DFT results

According to HISS, interstitial H near the interface of amorphous Al2O3 on bixbyite In2O3(001) (0.9 Å into the bixbyite In2O3 from interface 1, bonded to 1 O at charge +1, bonded to 1 Al + 1 In at charge -1) (remark: one site in one model; one charge is only metastable; includes a wider rearrangement of the stack; its depth differs with its charge; the same calculation in HSE06 missed its lab check) has an ε(+1/0) above EV of bixbyite In₂O₃ of 7.29 eV and an ε(+1/-1) above EV of bixbyite In₂O₃ of 4.79 eV.